DFT results

formula	symmetry	system	functional	remark	result
W3VS7Se	Pm	neutral S vacancy (site 2 of 7), 24-atom cell, from the pure elements	MACE-MPA-0 (machine-learned potential)	doubtful: it includes the strain energy of another functional's geometry	formation energy 2.84 eV
AuCa6Sb2	-	(10-10)-oriented film, thickness ≈ 14 Å, indices referred to the ordered cell	HSE06	-	computed band gap 0.00 eV
(110) Zn4Rh5Si surface	P4/mmm	4.2 Å thick layer	r²SCAN	-	mean distance to the nearest neighbour 2.509 Å; distance between the film's outermost nuclei 2.424 Å; shortest distance between two atoms 2.392 Å
barium tungstate (BaWO4)	C2/c	Co_{W}, 1 out of 4	PBEsol	doubtful	substitution energy 8.15 eV
ZrTi5BSb2	Amm2	-	r²SCAN	-	formation energy -0.63 eV per atom
Ni4SrO8	R-3m	N_{Ni} (site 1 of 2), 25% N doping	optB88-vdW	-	density of states within about 0.4 eV of the Fermi level 0.398 states/eV per atom; spin polarisation near the Fermi level 34.62 %; net spin moment of the cell 3.006 μB; largest spin moment on one atom 1.600 μB
Nb6MoRu	I4/mmm	(100) surface, 9.1 Å film	PBEsol	-	surface energy 2.63 J/m²
BaMg5Ga2	Immm	neutral Ba vacancy, 32-atom cell	r²SCAN	-	mean outward shift of the defect site's first shell of neighbours -0.017 Å; largest shift of a host atom 0.075 Å